Computed values

Al-site Mo at the [1-10] symmetric tilt Σ3 (112) grain boundary in CsCl-type NiAl, replacing the least crowded aluminum atom, one solute atom for every 0.80 nm²
functional: r2SCAN
remark: not checked against measurements
segregation energy from a substitutional site in bulk NiAl (negative if bound): -0.15 eV